## Al5As4Sb [I-4], +1.6% uniaxial strain along [001]
PBEsol results
lowest optical phonon frequency at Γ (imaginary shown as negative): 94.99 cm⁻¹
orientation-averaged phonon thermal conductivity at room temperature: 35.50 W/m-K
lattice thermal conductivity perpendicular to the c axis at room temperature: 35.50 W/m-K
lattice thermal conductivity in the c direction at room temperature: 35.49 W/m-K
mean κ_lat of the monoisotopic crystal at room temperature: 35.81 W/m-K

## ZnMgSi [P-62m]
PBEsol results
lowest optical phonon frequency at Γ (imaginary shown as negative): 101.2 cm⁻¹
phonon-limited in-plane resistivity ρab at room temperature: 17.47 uOhm cm
phonon-limited electrical resistivity ρc at room temperature: 8.578 uOhm cm
λe-ph: 0.467
electron MFP at room temperature: 10.07 nm

## RuPdF6 [R-3], +1% biaxial strain parallel to (0001), zero out-of-plane strain
PBEsol results
lowest optical phonon frequency at Γ (imaginary shown as negative): 126.8 cm⁻¹

## rutile GeO2 [P4_2/mnm], sheared by +3% between the [001] and [100] axes
r2SCAN results
lowest optical phonon frequency at Γ (imaginary shown as negative): 165.5 cm⁻¹

## IrGd [P6_3/mmc]
PET-OMat-S (machine-learned potential) results
lowest optical phonon frequency at Γ (imaginary shown as negative): 78.22 cm⁻¹

## MgCd2S2Te [P3m1]
PBEsol results
lowest optical phonon frequency at Γ (imaginary shown as negative): 31.01 cm⁻¹
orientation-averaged phonon thermal conductivity at room temperature: 5.001 W/m-K
lattice thermal conductivity perpendicular to the c axis at room temperature: 5.862 W/m-K
lattice thermal conductivity in the c direction at room temperature: 3.279 W/m-K
mean κ_lat of the monoisotopic crystal at room temperature: 5.133 W/m-K

## Ag2Au3 [C2/m], at 8 GPa
EAM (force field) results
lowest optical phonon frequency at Γ (imaginary shown as negative): 71.83 cm⁻¹

## CsClF [I4/mmm]
r2SCAN results
lowest optical phonon frequency at Γ (imaginary shown as negative): 34.04 cm⁻¹
one-third of the trace of the high-frequency dielectric tensor: 2.629
isotropically averaged refractive index n(λ → ∞): 1.621
ne − no: 0.400

## NbLa2LiO6 [P2_1/c]
r2SCAN results
lowest optical phonon frequency at Γ (imaginary shown as negative): 69.44 cm⁻¹

## Cs2SiS3 [C2/m], uniaxially strained by -2.25% along [010]
r2SCAN results
lowest optical phonon frequency at Γ (imaginary shown as negative): 30.35 cm⁻¹
one-third of the trace of the high-frequency dielectric tensor: 3.298
isotropically averaged refractive index n(λ → ∞): 1.816

## Pb2SrSiCl2 [Immm]
optB88-vdW results
lowest optical phonon frequency at Γ (imaginary shown as negative): 39.47 cm⁻¹

## GaBNAs [P-6m2]
PET-OMAD-S+D3(BJ) (machine-learned potential) results
remark: doubtful: it relaxed to a cell whose proportions differ from the given one's by over 8%
lowest optical phonon frequency at Γ (imaginary shown as negative): -116.9 cm⁻¹

## WCaO4 [I4_1/a], -0.75% (001) biaxial strain
PBEsol results
lowest optical phonon frequency at Γ (imaginary shown as negative): 73.21 cm⁻¹
one-third of the trace of the high-frequency dielectric tensor: 3.953
isotropically averaged refractive index n(λ → ∞): 1.988
ne − no: 0.024
observed: unstrained WCaO4 (I41/a): electronic permittivity = 3.4 (in the basal plane), refractive index = 1.91 (at 400 nm); unstrained WCaO4 (scheelite, I41/a): size of the birefringence = 0.017 (at 589 nm)

## GaNaAs [C2/m], -2% (001) biaxial strain
PBEsol results
lowest optical phonon frequency at Γ (imaginary shown as negative): 74.49 cm⁻¹

## Ag2NiSi [I-4m2]
r2SCAN results
remark: doubtful: it relaxed to a cell whose proportions differ from the given one's by over 8%
lowest optical phonon frequency at Γ (imaginary shown as negative): 76.97 cm⁻¹

## InCd2KSe2S2 [Fmm2]
PBEsol results
lowest optical phonon frequency at Γ (imaginary shown as negative): 44.34 cm⁻¹

## In2BP3 [I-4m2]
r2SCAN results
lowest optical phonon frequency at Γ (imaginary shown as negative): 57.93 cm⁻¹
orientation-averaged phonon thermal conductivity at room temperature: 12.89 W/m-K
lattice thermal conductivity perpendicular to the c axis at room temperature: 13.63 W/m-K
mean κ_lat of the monoisotopic crystal at room temperature: 12.94 W/m-K

## LaGe5 [Immm], +2.25% (100) biaxial strain
r2SCAN results
lowest optical phonon frequency at Γ (imaginary shown as negative): 69.50 cm⁻¹

## IrBa2O4 [I4/mmm], +0.5% (110) biaxial strain
PBEsol results
lowest optical phonon frequency at Γ (imaginary shown as negative): 92.19 cm⁻¹

## Mo2V3 [R-3m], at 6 GPa
PET-OMat-S (machine-learned potential) results
lowest optical phonon frequency at Γ (imaginary shown as negative): 203.7 cm⁻¹

## SnPd2Ca [R-3m], uniaxially strained by +3% along [1-100]
r2SCAN results
lowest optical phonon frequency at Γ (imaginary shown as negative): 72.55 cm⁻¹

## TiZrSi [I4/mmm]
HISS results
lowest optical phonon frequency at Γ (imaginary shown as negative): 149.1 cm⁻¹

## ordered Sn0.125Si0.875C [R3m]
PBEsol results
lowest optical phonon frequency at Γ (imaginary shown as negative): 76.90 cm⁻¹
orientation-averaged phonon thermal conductivity at room temperature: 152.5 W/m-K
lattice thermal conductivity perpendicular to the c axis at room temperature: 201.5 W/m-K
lattice thermal conductivity in the c direction at room temperature: 54.30 W/m-K
mean κ_lat of the monoisotopic crystal at room temperature: 186.5 W/m-K

## In2Nb [P4/mmm]
PET-MAD-S 1.6 (machine-learned potential) results
lowest optical phonon frequency at Γ (imaginary shown as negative): 74.09 cm⁻¹

## ordered PbGe0.25Sn0.75 [Cmm2], under uniaxial strain of +3.6% in the [001] direction, other dimensions fixed
r2SCAN results
lowest optical phonon frequency at Γ (imaginary shown as negative): 17.80 cm⁻¹

## rhombohedral S [R-3], at 0.5 GPa
r2SCAN+D3(BJ) results
lowest optical phonon frequency at Γ (imaginary shown as negative): 98.71 cm⁻¹

## Ru, uniaxially strained by +2% along [1-100]
EAM (force field) results
lowest optical phonon frequency at Γ (imaginary shown as negative): 182.0 cm⁻¹

## Sc3Te2Se [P-3m1], under uniaxial strain of -4.5% in the [0001] direction, other dimensions fixed
HSE06 results
lowest optical phonon frequency at Γ (imaginary shown as negative): 109.3 cm⁻¹

## AsAt3 [R-3]
HSE06+D3 results
lowest optical phonon frequency at Γ (imaginary shown as negative): 25.97 cm⁻¹

## ordered Hf0.25Ti0.75S0.75Se1.25 [P3m1]
HSE06+D3(BJ) results
lowest optical phonon frequency at Γ (imaginary shown as negative): 23.85 cm⁻¹

## PdPtAgTa [I-4m2]
SevenNet-0 (machine-learned potential) results
lowest optical phonon frequency at Γ (imaginary shown as negative): 92.72 cm⁻¹

## Sr2CAs2ClBr [Cm], -1% uniaxial strain along [010]
r2SCAN results
lowest optical phonon frequency at Γ (imaginary shown as negative): 38.71 cm⁻¹